DFT results

r2SCAN run on rhombohedral B4C in R-3m, neutral B vacancy (next to 5 B and 1 C), 30-atom cell finished: total magnetic moment per cell = 0.968 μB, maximum atom-resolved spin moment = 0.144 μB
WC run on Co1 Nb1 Sn1 in I-4m2, No. 119, platinum replacing cobalt (Pt(Co)), under -1.5% of biaxial strain in the (001) plane, 1 in 8 (remark: doubtful) finished: total magnetic moment per cell = 0.472 μB, maximum atom-resolved spin moment = 0.066 μB
PBE run on Pb6 S1 Se5 in P2/m, No. 10, indium replacing lead (In(Pb)) (site 2 of 4), 8.33% In (remark: doubtful) finished: total magnetic moment per cell = 0.204 μB, maximum atom-resolved spin moment = 0.046 μB
PBE run on Al1 Ga1 In2 O6 in P-6m2, No. 187, nitrogen replacing oxygen (N(O)) (next to 3 Al), 1 in 18 finished: total magnetic moment per cell = 1.001 μB, maximum atom-resolved spin moment = 0.550 μB
r2SCAN run on ordered Sn0.5Si0.5O2 in I41/amd, No. 141, neutral vacant tin site (Va(Sn)), 36-atom cell finished: total magnetic moment per cell = 4 μB, maximum atom-resolved spin moment = 0.462 μB
r2SCAN+rVV10 run on calcite-type MnCO3, neutral interstitial oxygen (O(i)), 40-atom cell finished: total magnetic moment per cell = 0.000 μB, maximum atom-resolved spin moment = 4.238 μB
BLYP run on Ag1 Br2 Cs1 in P21/m, No. 11, sulfur replacing bromine (S(Br)) (4-fold site), 1 in 16 finished: total magnetic moment per cell = 0.979 μB, maximum atom-resolved spin moment = 0.217 μB
PW91 run on Al2 As3 Ga3 P2 in Cm, No. 8, neutral vacant arsenic site (Va(As)) (next to 4 Ga), 30-atom cell (remark: doubtful) finished: total magnetic moment per cell = 0.113 μB, maximum atom-resolved spin moment = 0.010 μB
vdW-DF-C09 run on ice VIII (H2O) in I41/amd, N substituting for O, 6.25% N finished: total magnetic moment per cell = 1 μB, maximum atom-resolved spin moment = 0.390 μB
PBEsol run on O6 Pb2 Ti1 Zr1 in Pmm2, No. 25, nitrogen replacing oxygen (N(O)) (next to 2 Ti), 1 in 24 finished: total magnetic moment per cell = 1 μB, maximum atom-resolved spin moment = 0.506 μB
LDA run on In4P2AsSb in R3m, Ge substituting for In (next to 3 P and 1 Sb), 1 in 16 (remark: doubtful) finished: total magnetic moment per cell = 0.198 μB, maximum atom-resolved spin moment = 0.032 μB
PBE run on MgAl2H8, Cd substituting for Al in a sheet, 1 in 8 (remark: doubtful) finished: total magnetic moment per cell = 1 μB
PBE run on beta-BaFe2S4 in I4/m, neutral Ba vacancy, 28-atom cell finished: total magnetic moment per cell = 0.004 μB, maximum atom-resolved spin moment = 2.287 μB
PBE+D3(BJ) run on In2 S4 Zn1, bismuth replacing zinc (Bi(Zn)) in a sheet, under +1.2% of biaxial strain in its plane, 1 in 4 (remark: doubtful) finished: total magnetic moment per cell = 0.188 μB, maximum atom-resolved spin moment = 0.010 μB
PBE run on N2 O3 Zr3 in Cmc21, No. 36, carbon replacing nitrogen (C(N)) (4-fold site), 12.5% C finished: total magnetic moment per cell = 0.998 μB, maximum atom-resolved spin moment = 0.292 μB
LDA run on K1 La1 S4 Si1 in P21/m, No. 11, chlorine replacing sulfur (Cl(S)) (site 3 of 3), 12.5% Cl (remark: doubtful: the moment doesn't fit the electron count, so bands are partly filled on this k-mesh) finished: total magnetic moment per cell = 0.872 μB, maximum atom-resolved spin moment = 0.386 μB
r2SCAN run on O3-NaCoO2 in R-3m, No. 166, neutral vacant sodium site (Va(Na)), 28-atom cell finished: total magnetic moment per cell = 1 μB, maximum atom-resolved spin moment = 0.115 μB
PBEsol run on ordered Ge1.5Si1.5N4 in Pm, No. 6, indium replacing silicon (In(Si)) (site 2 of 3), 1 in 6 (remark: doubtful: the moment doesn't fit the electron count, so bands are partly filled on this k-mesh) finished: total magnetic moment per cell = 0.668 μB, maximum atom-resolved spin moment = 0.139 μB
RPBE run on Hf2ZrTiO8 in Pm, Ta substituting for Hf (site 1 of 2), 1 in 4 finished: total magnetic moment per cell = 1 μB, maximum atom-resolved spin moment = 0.523 μB
PBE+D3 run on Cd1 Mg2 S6 Zn3 in P3m1, No. 156, copper replacing magnesium (Cu(Mg)) (site 2 of 2), 1 in 6 (remark: doubtful: the moment doesn't fit the electron count, so bands are partly filled on this k-mesh) finished: total magnetic moment per cell = 0.555 μB, maximum atom-resolved spin moment = 0.223 μB
LDA run on Ge2 Si5 in Cm, No. 8, neutral vacant germanium site (Va(Ge)) (site 3 of 4), 42-atom cell finished: total magnetic moment per cell = 0.000 μB, maximum atom-resolved spin moment = 0.000 μB
PBE+D3 run on Al1 In1 O3 in R32, No. 155, nitrogen replacing oxygen (N(O)) (4-fold site), 4.17% N finished: total magnetic moment per cell = 1 μB, maximum atom-resolved spin moment = 0.800 μB
LDA run on Bi1 Li2 Nb1 O6 in R3, No. 146, zirconium replacing bismuth (Zr(Bi)), 1 in 4 (remark: doubtful) finished: total magnetic moment per cell = 0.998 μB
optB88-vdW run on Cs2 Mn3 S4 in Ibam, No. 72, iron replacing manganese (Fe(Mn)) (site 1 of 2), 16.7% Fe (remark: not the ground state; doubtful: the moment doesn't fit the electron count, so bands are partly filled on this k-mesh) finished: total magnetic moment per cell = 28.53 μB, maximum atom-resolved spin moment = 4.542 μB